According to r2SCAN+SOC, a neutral Ir-site vacancy (V_Ir) in K2IrBr6 (potassium hexabromoiridate) in Fm-3m (relative to the pure elements, supercell of 36 atoms) (remark: doubtful: it includes the strain energy of another functional's geometry) has a formation enthalpy of 4.99 eV.
At the DFT (LDA) level, a neutral In-site vacancy (V_In) (site 2 of 6) in In6SSe8 in Cm (relative to the pure elements, supercell of 45 atoms) (remark: doubtful: it includes the strain energy of another functional's geometry) shows a formation enthalpy of 3.26 eV.
At the AM05 level, the neutral H interstitial (H_i) in TlHgInCl6 in P312 (relative to the pure elements, supercell of 27 atoms) (remark: doubtful: it includes the strain energy of another functional's geometry) shows a formation enthalpy of 1.70 eV.
According to DFT-r2SCAN, a neutral Zn-site vacancy (V_Zn) (next to 4 Se) in Mg2Zn2Se3Te in Cm (relative to the pure elements, supercell of 32 atoms) has a formation enthalpy of 3.83 eV.
According to DFT-HSE06, a neutral Se-site vacancy (v_Se) (next to 2 Mo and 1 V) in WMo2VSe8 in Pmm2 (relative to the pure elements, supercell of 24 atoms) (remark: doubtful: it includes the strain energy of another functional's geometry) has a formation enthalpy of 2.32 eV.
According to DFT-r2SCAN, a neutral Bi-site vacancy (V_Bi) (site 1 of 2) in Pd3Bi in Pmma (32-site supercell, μ_Bi at the Bi-rich limit) has a formation enthalpy of 2.44 eV.
At the r2SCAN+rVV10 level, a neutral O-site vacancy (V_O) in PbO (plumbous oxide) in I4/m (24-site supercell, μ_Pb at the Pb-rich limit) shows a formation enthalpy of 1.03 eV.
At the MACE-MPA-0+D3(BJ) (machine-learned potential) level, a neutral In-site vacancy (V_In) (next to 4 P) in In2Ga6P7As in Cm (relative to the pure elements, supercell of 32 atoms) shows a formation enthalpy of 2.50 eV.
At the DFT-HSE06 level, a neutral Sc-site vacancy (V_Sc) (site 2 of 4) in ordered Sc0.625In0.375N in P2/m (relative to the pure elements, supercell of 32 atoms) (remark: doubtful: it includes the strain energy of another functional's geometry) shows a formation enthalpy of 11.14 eV.
According to PET-MAD-S 1.6+D3(BJ) (machine-learned potential), a neutral Ti vacancy in TiSnS4 in P2221 (24-atom cell, from the pure elements) has a formation enthalpy of 6.14 eV.
According to SevenNet-0 (machine-learned potential), a neutral O-site vacancy (V_O) (next to 3 Pt) in a sheet of SnPt2O6 (relative to the pure elements, supercell of 27 atoms) has a formation enthalpy of 2.08 eV.
According to PET-OMAD-S (machine-learned potential), a neutral Ga-site vacancy (V_Ga) (site 1 of 4) in Ti3Ga5 in Pmmm (32-site supercell, μ_Ga at the Ga-rich limit) has a formation enthalpy of 1.07 eV.
At the WC level, a neutral Cu interstitial in ScPbIO6 in P312 (27-atom cell, from the pure elements) (remark: doubtful: it includes the strain energy of another functional's geometry) shows a formation enthalpy of -0.03 eV.
According to DFT-PBEsol, a neutral Rb-site vacancy (V_Rb) in RbSnCl3 (rubidium trichlorostannate) in R-3 (relative to the pure elements, supercell of 30 atoms) (remark: doubtful) has a formation enthalpy of 3.91 eV.
At the SevenNet-0 (machine-learned potential) level, a neutral Al-site vacancy (V_Al) in CaAu8Al4 in C2/m (relative to the pure elements, supercell of 26 atoms) shows a formation enthalpy of 1.05 eV.
At the r2SCAN+rVV10 level, a neutral Ni-site vacancy (V_Ni) (5-fold site) in La2Ni3Zn5 in P-4m2 (relative to the pure elements, supercell of 30 atoms) shows a formation enthalpy of 0.78 eV.
According to DFT-HSE06, a neutral Nb-site vacancy (V_Nb) in Ta2NbC3 in P-3m1 (relative to the pure elements, supercell of 48 atoms) (remark: doubtful: it includes the strain energy of another functional's geometry) has a formation enthalpy of 4.87 eV.
At the MACE-MPA-0 (machine-learned potential) level, the neutral B interstitial (B_i) in HfPtCuIn in F-43m (relative to the pure elements, supercell of 32 atoms) shows a formation enthalpy of 1.77 eV.
According to OFR2, a neutral Au-site vacancy (V_Au) (site 2 of 3) in Sr2Au4AgSn3 in P-4m2 (relative to the pure elements, supercell of 30 atoms) (remark: doubtful: it includes the strain energy of another functional's geometry) has a formation enthalpy of 0.83 eV.
According to DFT-HSE06, a neutral In vacancy (site 3 of 4) in ScIn4AlN6 in C2 (36-atom cell, from the pure elements) (remark: doubtful: it includes the strain energy of another functional's geometry) has a formation enthalpy of 5.89 eV.
At the DFT-r2SCAN level, a neutral Sb-site vacancy (V_Sb) in AuInSb in F-43m (relative to the pure elements, supercell of 48 atoms) (remark: doubtful) shows a formation enthalpy of -0.60 eV.
According to DFT-r2SCAN, a neutral Co-on-Ti antisite (11-fold site) in Ti6CoS2 in P31m (27-atom cell, from the pure elements) has a formation enthalpy of 1.86 eV.
At the PET-OMat-S (machine-learned potential) level, a neutral Fe-site vacancy (V_Fe) (14-fold site) in Fe4CoAl in P4/mmm (relative to the pure elements, supercell of 24 atoms) shows a formation enthalpy of 1.18 eV.
At the PET-OMat-S (machine-learned potential) level, a neutral Au vacancy (6-fold site) in SrAu3Sn3 in Pmmn (28-atom cell, from the pure elements) shows a formation enthalpy of 0.70 eV.